- KLi2Sb, (010) film, about 14 Å thick (on the ordered crystal's own axes), with Ag for the outermost Li: HISS+SOC electron affinity (EA) 2.2 eV
- NaAcPb2S4 [I4/mmm], (100) slab, thickness t = 8.9 Å: BEEF-vdW electron affinity (EA) 3.4 eV
- antiferroelectric sodium cyanide, (001) slab, thickness t = 4.9 Å: HISS electron affinity (EA) 1.6 eV
- Pb3Sn2SeTe4 [Imm2], (100) slab, thickness t = 8.9 Å: r2SCAN meta-GGA electron affinity (EA) 3.8 eV